According to optB88-vdW//rev-vdW-DF2, the reaction Ru(CH2CHCH2)2(cod)* → Ru(CH2CHCH2)2* + cod* on Ru(0001) precovered with 1.9 CH2CHCH2 per nm² (1.59 nm² cell, cod: 1,5-cyclooctadiene) (remark: the same calculation in rev-vdW-DF2 missed its lab check on clean surfaces' barriers; DFT didn't follow the whole path; the saddle is mainly another motion than the bond's breaking) has an activation barrier relative to the adsorbed reactant of 2.19 eV and a transition-state level on the energy profile, with the gas-phase reactant as zero of 0.83 eV.
At the optB88-vdW//rev-vdW-DF2 level, the reaction Rh(Cp)* → Rh(cyclo[CCHCHCHCH])* + H* on Si-terminated MnP-type RhSi(011) (axes b < a < c) precovered with 15.2 Si per nm² (lateral cell area: 1.58 nm²) (remark: the same calculation in rev-vdW-DF2 missed its lab check on clean surfaces' barriers; the surface itself rearranges) shows an activation barrier relative to the adsorbed reactant of 1.42 eV.
At the RPBE//rev-vdW-DF2 level, the reaction Al(CH3)3* → Al(CH3)2* + CH3* on Rh(211) precovered with 1.7 hfac per nm² (1.78 nm² cell, hfac: hexafluoroacetylacetonate) (remark: the layer rearranges into a higher form than its reference, and a lower one may exist; an adsorbed state may be short-lived; it may split as it lands; the layer has a lower arrangement that the search missed; the search may have missed a lower arrangement of the layer; the reactant is unbound in this method, so this means little) shows an activation barrier relative to the adsorbed reactant of 0.41 eV.
According to optB88-vdW//rev-vdW-DF2, the reaction CCCH2CH2C(O)O* → CCCH2CH2CO* + O* on Ir(100) (remark: the same calculation in rev-vdW-DF2 missed its lab check) has an activation barrier relative to the adsorbed reactant of 0.35 eV.
According to optB88-vdW//rev-vdW-DF2, the CH₃C* → CH₂C* + H* step on a θ-CuAl₂(101) slab with mixed Al/Cu termination (remark: the same calculation in rev-vdW-DF2 missed its lab check) has an activation barrier relative to the adsorbed reactant of 1.09 eV.
At the rev-vdW-DF2 level, the reaction Mo((CH3)3CN)2(N(CH3)2)2* → Mo(CH3C(CH2)(CH3)N)((CH3)3CN)(N(CH3)2)2* + H* on Mo(321) precovered with 5.4 CH3 per nm² (1.67 nm² cell) (remark: this method missed its lab check on clean surfaces' barriers; the layer rearranges into a higher form than its reference, and a lower one may exist; an adsorbed state may be short-lived; the search may have missed a lower arrangement of the layer) shows an activation barrier relative to the adsorbed reactant of 0.51 eV.
At the rev-vdW-DF2 level, the reaction CH3C* → CH3* + C* on Co/Si-terminated CoSi2(110) (remark: this method missed its lab check) shows an activation barrier relative to the adsorbed reactant of 2.01 eV.
At the RPBE//rev-vdW-DF2 level, the dissociation of adsorbed MoO₂Cl₂ into adsorbed MoOCl₂ and O on H-covered, Si-terminated tetragonal MoSi₂(112) (7.3 H nm⁻²) (lateral cell area: 1.24 nm²) (remark: the surface itself rearranges; the layer rearranges into a higher form than its reference, and a lower one may exist; an adsorbed state may be short-lived; it may split as it lands) shows an activation barrier relative to the adsorbed reactant of 0.66 eV.
According to r2SCAN+rVV10//rev-vdW-DF2, the reaction Ru(acac)2(CO)2* → Ru(acac)2(CO)* + CO* on Al-terminated RuAl(100) (acac: acetylacetonate) (remark: the same calculation in rev-vdW-DF2 missed its lab check; the barrier may be far too high, as the path may not begin at the reactant's lowest pose) has an activation barrier relative to the adsorbed reactant of 2.46 eV.
According to r2SCAN+rVV10//rev-vdW-DF2, the elementary step CH₃NC(CH₂)N* → CH₂CN* + CH₃N* over Al/Cu-terminated η2-CuAl(001) with lattice axes ordered b < c < a (remark: the same calculation in rev-vdW-DF2 missed its lab check; the barrier may be too low, as DFT didn't follow the whole path) has an activation barrier relative to the adsorbed reactant of 1.63 eV.
At the rev-vdW-DF2 level, the elementary step SiClN(C(CH₃)(NCH(CH₃)₂))(CH(CH₃)₂)(ads) → iPr-amd(ads) + SiCl(ads) on NiSi(010) with Ni/Si termination, indexed with axes b < a < c (iPr-amd: N,N'-diisopropylacetamidinate) (remark: this method missed its lab check; the surface itself rearranges) shows an activation barrier relative to the adsorbed reactant of 0.27 eV.
According to r2SCAN+rVV10//rev-vdW-DF2, SiH₂CH₃* dissociation to CH₃* and SiH₂* on the Si termination of ZrSi₂(021) (c < a < b setting) (remark: the same calculation in rev-vdW-DF2 missed its lab check; the barrier may be too low, as DFT didn't follow the whole path; a much lower path may exist) has an activation barrier relative to the adsorbed reactant of 1.80 eV.
According to RPBE//rev-vdW-DF2, the reaction Mo(NH3)P(PF3)3* → MoP(PF3)3* + NH3* on Mo/N-terminated β-Mo2N(001) has an activation barrier relative to the adsorbed reactant of 0.18 eV.